When Zr_Ta in Co9 Mo1 Ta1 W1 [R3m] (on 1 of 4 sublattice sites) is calculated with r2SCAN+SOC, the electronic DOS in a window of about ±0.4 eV centered on the Fermi energy is 0.844 states/eV per atom.